Simulation summary

r2SCAN+rVV10 run on MgTl2F4 in I4/mmm, No. 139 finished: magnetic moment per atom = 0.0 Bohr magnetons per atom